First-principles data

With DFT-r2SCAN, we obtain for tetragonal PdRb₂F₅ (P4/mmm) ((100) in-plane biaxial strain of +2.4%) (remark: without LO-TO splitting) a highest phonon wavenumber at q = 0 (without LO–TO splitting) of 540 cm-1.
Calculations on monoclinic LaSr₂NaS₄ (P2/m) with DFT-PBEsol (remark: without LO-TO splitting) yield a highest phonon wavenumber at q = 0 (without LO–TO splitting) of 271 cm-1.